Computed values

We ran r2SCAN on an In atom (with a share of the trapped electrons; neighbours O at 2.06, 2.15 and 2.16 Å; nearest metal In at 2.87 Å; 1.28 Å from the defect) at an O vacancy holding one H (charge -1; as H on metal; the missing O was bonded to 2 In and 2 Zn; nearest metals In at 1.3 Å, In at 1.7 Å, In at 2.8 Å, Zn at 3.8 Å and Ga at 3.8 Å) in amorphous indium gallium zinc oxide with an atomic ratio of In:Ga:Zn = 3:1:2 (remark: a learned potential made the glass; metals trap two of the electrons, and in HSE06 such forms are almost never as stable as charge +1) and found that its change in atomic-sphere s occupancy Δns (same atom, with the defect minus without) is 0.15.

When O vacancy near the amorphous SiO2/amorphous InGaZnO4 interface (3.3 Å into the amorphous InGaZnO4 from interface 1, at a site bonded to 1 Ga + 1 In + 2 Zn, Fermi level at the VBM of amorphous InGaZnO4, against O2 molecules) is calculated with HSE06 (remark: one site in one model; includes a wider rearrangement of the stack; not checked against measurements), the ΔEf, charge state +1 is 0.77 eV and the ΔEf, charge state 0 is 3.44 eV.

We ran r2SCAN on a Ga atom (bonded to 4 O; to 5 O without the defect; 2.21 Å from the defect) at an O vacancy (charge +2; the missing O was bonded to 1 In, 1 Ga and 2 Zn; nearest metals Ga at 2.2 Å, In at 2.4 Å, Zn at 2.7 Å, Zn at 2.9 Å and Ga at 3.3 Å) in amorphous phase of InGaZnO4 (270 K/ps quench) (remark: such values missed their lab check; a learned potential made the glass) and found that its quadrupole interaction constant C_Q of the ⁷¹Ga nucleus is 17.2 MHz and its electric field gradient asymmetry parameter is 0.77.

When the Sb_Al defect in α-Al2O3 (No. 167) (neutral, 1e20 defects/cm³, averaged over directions) is calculated with HSE06 (partly with r2SCAN force constants) + T-matrix and Boltzmann transport (remark: the same calculation in r2SCAN missed its lab check; may not be converged in the phonon mesh), the kL (T = 300 K, boundary scattering length 20 nm) is 10.2 W/m-K, the kL (T = 300 K, boundary scattering length 100 nm) is 15.1 W/m-K and the kL (T = 300 K, boundary scattering length 1000 nm) is 21.1 W/m-K.

We ran PBE0-D3(BJ) on the gas-phase reaction AsPh3 → AsPh2 + Ph and found that its interatomic distance from arsenic to the carbon atom of the leaving ligand in the reactant is 1.953 Å, its total WMBO to the leaving ligand is 0.94, its relaxed force constant of the bond that breaks is 254 N/m, its net Bader charge on the leaving group in the reactant is -0.32 e and its vertical bond dissociation energy, electronic energy only is 325 kJ/mol.

When a C atom (bonded to 3 H and C) of intact adsorbed EtSH on Si(100)-p(2×2) (clean, buckled dimers) (coverage 0.85 per nm²) is calculated with r2SCAN on r2SCAN+rVV10 geometries (remark: at best metastable, as a reacted form is lower), the Bader charge on C in the ground state is 0.08 e, the Bader charge on C in the core-hole state, including the charge of the hole is -1.12 e and the Bader electron gain ΔN of the adsorbate in response to core ionization (overestimates the transferred charge) is 0.21.

We ran rev-vdW-DF2//r2SCAN+rVV10 on SiH2I2 adsorbed on a full inhibitor layer of butanethiol (bound by BuSH → C4H9* + S* + ½ H2; 2.7 per nm²) on bare W(110) surface (1.48 nm² cell) (remark: not checked against measurements) and found that its non-dissociative adsorption energy (negative if bound) is -0.55 eV.

When the surface reaction Mo(PF2)2(PF3)2_ads → Mo(PF2)2(PF3)_ads + PF3_ads over Mo(110) is calculated with harmonic transition-state theory on rev-vdW-DF2 (remark: this method missed its lab check on barriers; only an estimate, as no saddle converged), the log₁₀ of the forward rate constant kf (s⁻¹) at 200 °C is 7.9, the log₁₀ of the forward rate constant kf (s⁻¹) at 300 °C is 8.9 and the log₁₀ of the forward rate constant kf (s⁻¹) at 400 °C is 9.7.

When wurtzite GaN with O on 6.25% of the anion sites and compensating vacancies on 2.08% of the cation sites (stress-free, Ga47N45O3 cell, lowest unconstrained path found for polarization reversal in 48 formula units) is calculated with PBEsol (remark: not checked against measurements), the polarization reversal barrier is 104.7 meV per formula unit.

We ran r2SCAN on a Ga atom (neighbours O at 1.90, 1.94, 1.99 and 2.03 Å; nearest metal In at 3.03 Å; 1.85 Å from the defect) with the most spin in its sphere at an O vacancy (charge +1; the missing O was bonded to 2 Ga; nearest metals Ga at 1.9 Å, Ga at 2.4 Å, Zn at 2.7 Å, Ga at 2.9 Å and Zn at 3.0 Å) in amorphous indium gallium zinc oxide with an atomic ratio of In:Ga:Zn = 1:4:1 (remark: a learned potential made the glass; this form is never the stable one in HSE06) and found that its s-projected atomic spin population (PAW sphere) is 0.123 electrons, its atomic p spin population (PAW sphere) is 0.093 electrons and its spin-up minus spin-down d occupation in the atom's PAW sphere is 0.005 electrons.

We ran r2SCAN-D4/SMD//B3LYP-D4 on the Si–N bond-breaking reaction between HF2⁻ and Si(NH2)2-NH in the Si3N4 model ring Si(NH2)2NH(SiH2NH) under aqueous conditions (3 further explicit waters, etchant at 1 mol/L, an alternative to the lowest path found, associative path) (remark: this method missed its lab check; ωB97M-V's Si-N barriers are far below those from measured etch rates) and found that its ΔG‡(25 °C, largest rise from reactants or any earlier minimum) is 32.1 kJ/mol.

We ran RPBE on a regular Al-O bond near the interface of amorphous Al2O3 on amorphous InGa3Zn2O8 (1.9 Å into the amorphous Al2O3 from interface 1, total charge 0, reaction: Al-O + H2 → Al-H + H-O) (remark: one path at one site in one model; the bonds that change differ from those named; the end is hardly a minimum; not checked against measurements) and found that its activation energy of the reverse reaction is 0.02 eV and its ΔE = E_final − E_initial is 0.90 eV.

When Si(nPr)(OMe)3 adsorbed on bare Cu2O(111) (coverage 0.81 per nm², intact) is calculated with r2SCAN+rVV10, the deformation energy of the surface is 1.20 eV, the deformation energy of the adsorbate is 3.82 eV, the interaction energy of adsorbate and substrate frozen in their adsorbed geometries is -7.00 eV and the nonlocal dispersion component of E_ads is -0.80 eV.

We ran ωB97M-V//ωB97X-D3(BJ) on the gas-phase DI channel e⁻ + HfCl3(OAc) → 2e⁻ + HfCl2(OAc)⁺ + Cl (remark: not checked against measurements) and found that its thermodynamic threshold (T = 0 K) is 11.53 eV.

When the gas-phase dissociation MoCl4(NCMe) → MoCl4 + MeCN (NCMe: acetonitrile) is calculated with PBE0-D3(BJ)//ωB97X-D3(BJ) (remark: not checked against measurements), the 0 K bond dissociation energy is 0.82 eV.

We ran ωB97M-V/SMD//B3LYP-D4 on H3PO4 + SiF3(OS(O)2(OH)) → SiF3(OP(O)(OH)2) + H2SO4 (aqueous phase) (undissociated molecules at 1 mol/L in pure water, no explicit solvent) (remark: checked against only a few measurements) and found that its reaction Gibbs energy ΔrG at 25 °C is -25.2 kJ/mol and its change in electronic energy on reaction is -25.2 kJ/mol.

We ran HSE06 ΔSCF on r2SCAN+rVV10 geometries on a C atom (in C4H11O2Si; bonded to 3 H and C) of the adsorbed product of the step O-Si(nPr)(OMe)2* + H2O → O-Si(nPr)(OH)(OMe)* + MeOH (earlier: Si(nPr)(OMe)3 binds at O-H and loses OMe as MeOH) on amorphous SiO2 surface with OH at an areal density of 4.1 nm⁻² (coverage 0.69 per nm²) (remark: its lab check passed, but had no case like this; one small patch, and a learned potential made the glass; the surface is metastable, as it has a lower form; the product may have lower forms) and found that its C 1s BE (vs. E_vac of the adsorbate-free surface, one-point calibration to experiment) is 289.80 eV.

When the dissociation of adsorbed CH3CH into adsorbed CH3C and H on the Al/Co-terminated CoAl(110) surface is calculated with r2SCAN+rVV10//rev-vdW-DF2 (remark: the same calculation in rev-vdW-DF2 missed its lab check; the slab's lower magnetic state isn't used), the intrinsic activation energy of the surface step, from the adsorbed reactant is 0.01 eV.

When an O atom (neighbours Ga at 1.86 Å (which has 4 O), Zn at 1.92 Å (3 O), Zn at 2.13 Å (4 O), In at 2.29 Å (6 O); 2.5 Å from the defect) at an O vacancy (charge +2; the missing O was bonded to 1 Ga and 3 Zn; nearest metals Zn at 2.2 Å, Ga at 2.5 Å, Zn at 2.6 Å, Zn at 2.7 Å and Zn at 3.4 Å) in amorphous In-Ga-Zn oxide (In:Ga:Zn = 1:3:6) (1 eV broadening, energy scale calibrated to ZnO's measured peak) is calculated with LAK with a full core hole on r2SCAN geometries (remark: not checked against measurements; a learned potential made the glass), the X-ray absorption cross-section σ at O K-edge peak 1 of 4 is 1.37 Mb, the X-ray absorption cross-section σ at the 2nd of 4 O K-edge peaks is 0.64 Mb, the O K-edge XANES peak cross-section (peak 3 of 4) is 0.48 Mb and the O K-edge XAS intensity at the top of peak 4 of 4 (as a cross section) is 0.49 Mb.

When CH3CCH2 adsorbed on Ni/Si-terminated NiSi(111) precovered with 13.0 Si per nm² (1.16 nm² cell) is calculated with r2SCAN+rVV10//rev-vdW-DF2 (remark: the same calculation in rev-vdW-DF2 missed its lab check on clean surfaces), the formation energy relative to CH4(g) and H2(g) is 1.78 eV and the ΔΔE_ads vs. clean surface (positive = weaker binding) is 0.33 eV.

We ran r2SCAN+rVV10 on a neutral P atom on As's site in clean β2(2×4) reconstruction of GaAs(001) (2.55 nm² cell) (remark: this method missed its lab check) and found that its segregation energy from the seventh atomic layer to the top atomic layer (negative if favourable) is 0.29 eV, its segregation energy from the seventh atomic layer to the third atomic layer (a fourfold site) (negative if favourable) is -0.07 eV, its segregation energy from the seventh atomic layer to the third atomic layer (a threefold site next to one anion) (negative if favourable) is 0.30 eV and its segregation energy from the seventh atomic layer to the fifth atomic layer (negative if favourable) is -0.02 eV.

We ran transition-state theory on r2SCAN-D4//PBE0-D3(BJ) on the gas-phase reaction SiH2(NHtBu)2 + NH3 → SiH2(NH2)(NHtBu) + tBuNH2 (remark: not checked against measurements; the barrier from the reactants' complex may be much higher) and found that its base-10 logarithm of the per-molecule reaction rate in s⁻¹ at 200 °C and p(co-reactant) = 100 Pa is -9.5, its base-10 logarithm of the per-molecule reaction rate in s⁻¹ at 300 °C and p(co-reactant) = 100 Pa is -7.6 and its base-10 logarithm of the per-molecule reaction rate in s⁻¹ at 400 °C and p(co-reactant) = 100 Pa is -6.2.

When the aqueous equilibrium [HfCl3(OH)(H2O)2] + Cl⁻ + H⁺ ⇌ [HfCl4(H2O)2] + H2O is calculated with ωB97M-V/SMD//B3LYP-D4 with 12 explicit outer waters (remark: not checked against measurements, and ωB97M-V/SMD's mean absolute error on binding constants is 1.8 log units), the logarithm of the equilibrium constant (log_10 K) at 25 °C is -2.0 and the ΔrG° at 25 °C is 11.4 kJ/mol.

When H migration by the interstitial mechanism in RuTi (Pm-3m) (at the highest saddle for diffusion in three dimensions, H next to 1 Ru and 2 Ti) is calculated with r2SCAN, the vibrational quantum of H for the lower of two modes orthogonal to the reaction coordinate (rigid host) is 192 meV and the higher H vibrational frequency ħω normal to the jump path in a rigid host lattice is 238 meV.